{"compound": "Au3Ir3Mo2", "space_group": "Pmmn, orthorhombic", "method": "SOGGA11", "density of states within about 0.4 eV of the Fermi level [states/eV per atom]": 0.824}
{"compound": "MnCr3Se8", "space_group": "R-3m, rhombohedral", "system": "-4.5% isotropic strain within the (0001) plane", "method": "r2SCAN-L", "density of states within about 0.4 eV of the Fermi level [states/eV per atom]": 0.486, "spin polarisation near the Fermi level [%]": 66.55, "largest spin moment on one atom [μB]": 2.972}
{"compound": "C20H20F6O4PS12", "space_group": "P-1, triclinic", "system": "uniaxially strained by +1.5% along [010]", "method": "r2SCAN+D4", "density of states within about 0.4 eV of the Fermi level [states/eV per atom]": 0.068}
{"compound": "V3BaO8", "space_group": "C2/m, monoclinic", "system": "+2% isotropic strain within the (001) plane", "method": "DFT-r2SCAN", "density of states within about 0.4 eV of the Fermi level [states/eV per atom]": 0.170, "spin polarisation near the Fermi level [%]": 98.30, "largest spin moment on one atom [μB]": 0.908, "energy relative to the unstrained cell [meV/atom]": 3.731, "mean in-plane stress, positive in tension [GPa]": 2.117}
{"compound": "CuAg2NTe4", "space_group": "I-4, tetragonal", "method": "DFT-PBEsol", "density of states within about 0.4 eV of the Fermi level [states/eV per atom]": 0.468}
{"compound": "Ag5V", "space_group": "P2/m, monoclinic", "system": "3 GPa", "method": "DFT-PBEsol", "density of states within about 0.4 eV of the Fermi level [states/eV per atom]": 0.621, "largest spin moment on one atom [μB]": 2.482}
{"compound": "YMn2C2", "space_group": "I4/mmm", "system": "spins ferromagnetic", "method": "DFT-r2SCAN", "remark": "doubtful: it relaxed to a cell whose proportions differ from the given one's by over 8%", "density of states within about 0.4 eV of the Fermi level [states/eV per atom]": 0.452, "spin polarisation near the Fermi level [%]": -27.31, "largest spin moment on one atom [μB]": 1.756}
{"compound": "W2Ru2Cu3Ni", "space_group": "Fmmm", "method": "r2SCAN-L", "density of states within about 0.4 eV of the Fermi level [states/eV per atom]": 0.746}
{"compound": "GaFeMnV", "space_group": "P4_2/mmc, tetragonal", "method": "DFT-r2SCAN", "remark": "doubtful: the cell isn't fully relaxed", "density of states within about 0.4 eV of the Fermi level [states/eV per atom]": 0.729, "spin polarisation near the Fermi level [%]": -19.79, "largest spin moment on one atom [μB]": 3.076, "energy relative to the F-43m order [meV/atom]": 28.65}
{"compound": "AuRhTa12Sb2", "space_group": "Pmm2, orthorhombic", "method": "r2SCAN+SOC", "density of states within about 0.4 eV of the Fermi level [states/eV per atom]": 0.739}
{"compound": "Ti3HfSe8", "space_group": "C2/m, monoclinic", "system": "2 GPa", "method": "GFN1-xTB (tight binding)", "remark": "doubtful: it relaxed to a cell whose proportions differ from the given one's by over 8%", "density of states within about 0.4 eV of the Fermi level [states/eV per atom]": 1.614}
{"compound": "Ge6Si5C3", "space_group": "Cm, monoclinic", "method": "GFN1-xTB (tight binding)", "density of states within about 0.4 eV of the Fermi level [states/eV per atom]": 0.084}
{"compound": "pentatungsten trisilicide", "space_group": "I4/mcm, tetragonal", "system": "under biaxial strain of +1.6% in the (110) plane, other dimensions fixed", "method": "DFT-HSE06", "density of states within about 0.4 eV of the Fermi level [states/eV per atom]": 0.465, "energy relative to the unstrained cell [meV/atom]": 14.87, "mean in-plane stress, positive in tension [GPa]": 9.991}
{"compound": "Cu7Ru", "space_group": "Fm-3m", "method": "DFT-PBEsol", "density of states within about 0.4 eV of the Fermi level [states/eV per atom]": 0.731}
{"compound": "B5AlP5As", "space_group": "P3m1, trigonal", "system": "uniaxially strained by +1.5% along [11-20]", "method": "vdW-DF-cx", "density of states within about 0.4 eV of the Fermi level [states/eV per atom]": 0.082}
{"compound": "Sn6AuAg2Ni3Pd3", "space_group": "R3, rhombohedral", "system": "-2% isotropic strain within the (10-10) plane", "method": "r2SCAN+SOC", "density of states within about 0.4 eV of the Fermi level [states/eV per atom]": 0.333}
{"compound": "SnHg2STe2", "space_group": "C2/m", "method": "DFT (LDA)", "density of states within about 0.4 eV of the Fermi level [states/eV per atom]": 0.323}
{"compound": "NiV6P", "space_group": "P3, trigonal", "method": "r2SCAN+rVV10", "density of states within about 0.4 eV of the Fermi level [states/eV per atom]": 1.031}
{"compound": "BaPtTeS6", "space_group": "P-31m", "method": "DFT-PBEsol", "density of states within about 0.4 eV of the Fermi level [states/eV per atom]": 0.627, "energy relative to the P312 order [meV/atom]": 73.11}
{"compound": "Ni2Ge3Si", "space_group": "Aem2, orthorhombic", "system": "6 GPa", "method": "DFT-PBEsol", "density of states within about 0.4 eV of the Fermi level [states/eV per atom]": 0.342}
{"compound": "ZnNiPt2", "space_group": "I4/mmm, tetragonal", "system": "NSP calculation", "method": "DFT-PBEsol", "remark": "doubtful: the average over energy may be far from the value at the Fermi level itself, and can even change the other way", "density of states within about 0.4 eV of the Fermi level [states/eV per atom]": 1.185}
{"compound": "Ir3Ru3ZrHf2Sc3", "space_group": "Imm2, orthorhombic", "system": "-2.25% isotropic strain within the (010) plane", "method": "r2SCAN+SOC", "density of states within about 0.4 eV of the Fermi level [states/eV per atom]": 0.276}
{"compound": "AlCuIrNb", "space_group": "P4_2/mmc, tetragonal", "method": "DFT-PBEsol", "density of states within about 0.4 eV of the Fermi level [states/eV per atom]": 0.539, "energy relative to the F-43m order [meV/atom]": 142.9}
{"compound": "Ta2CrGe3C6", "space_group": "P3m1", "method": "DFT-HSE06", "density of states within about 0.4 eV of the Fermi level [states/eV per atom]": 0.167, "spin polarisation near the Fermi level [%]": 9.95, "largest spin moment on one atom [μB]": 2.431}
{"compound": "Ti6NbAl5", "space_group": "P2/m", "system": "at 12 GPa", "method": "WC", "density of states within about 0.4 eV of the Fermi level [states/eV per atom]": 0.769}
{"compound": "Mo3NbS7Se", "space_group": "Cm, monoclinic", "method": "rVV10", "density of states within about 0.4 eV of the Fermi level [states/eV per atom]": 0.324}
{"compound": "Nb5BaO8", "space_group": "P4/m, tetragonal", "method": "DFT-HSE06", "density of states within about 0.4 eV of the Fermi level [states/eV per atom]": 0.124}
{"compound": "In2Au", "space_group": "Pnma, orthorhombic", "system": "-3% isotropic strain within the (001) plane", "method": "DFT-r2SCAN", "density of states within about 0.4 eV of the Fermi level [states/eV per atom]": 0.341, "mean in-plane stress, positive in tension [GPa]": -1.844}
{"compound": "FeY6O12", "space_group": "R-3, rhombohedral", "method": "DFT (LDA)", "density of states within about 0.4 eV of the Fermi level [states/eV per atom]": 0.585, "spin polarisation near the Fermi level [%]": -8.12, "largest spin moment on one atom [μB]": 2.302}
{"compound": "Ca4Zn2N2BiSb", "space_group": "P4/mmm, tetragonal", "system": "P4/mmm-ordered, unlike-pair fraction 100%", "method": "DFT-PBEsol", "density of states within about 0.4 eV of the Fermi level [states/eV per atom]": 0.123, "energy relative to the I4/mmm order [meV/atom]": -0.881}
{"compound": "Al2Cu6Ni3Ir", "space_group": "P3m1, trigonal", "method": "AM05", "density of states within about 0.4 eV of the Fermi level [states/eV per atom]": 0.542}
{"compound": "NbRu5PtAl5", "space_group": "I-4m2", "method": "DFT-HSE06", "density of states within about 0.4 eV of the Fermi level [states/eV per atom]": 0.252, "shear modulus (Hill average) [GPa]": 131.7, "Young's modulus (Hill average) [GPa]": 332.9, "elastic constant C11 [GPa]": 409.2, "elastic constant C12 [GPa]": 151.5, "elastic constant C13 [GPa]": 141.5}